Calculated properties

Interstitial N (N_i) diffusion in AlNi (Pm-3m, no. 221) (exposed to NH3 and H2 at 1 bar each, extrapolated from infinite dilution, ignoring compound formation) was studied in r²SCAN+rVV10 + harmonic transition-state theory on rescaled r²SCAN geometries and vibrations (remark: not checked against measurements), where its log10 of the permeability in atoms/(m s) (100 °C) equals -10.9, its log10 of the permeability in atoms/(m s) (400 °C) equals 4.6 and its log10 of the permeability in atoms/(m s) (800 °C) equals 12.0.
Interstitial Cl (Cl_i) diffusion in W (Im-3m, no. 229) (exposed to HCl and H2 at 1 bar each, extrapolated from infinite dilution, ignoring compound formation) was studied in PBEsol + harmonic transition-state theory on rescaled r²SCAN geometries and vibrations (remark: not checked against measurements), where its log10 of the permeability in atoms/(m s) (100 °C) equals -103.5, its log10 of the permeability in atoms/(m s) (400 °C) equals -49.9 and its log10 of the permeability in atoms/(m s) (800 °C) equals -25.0.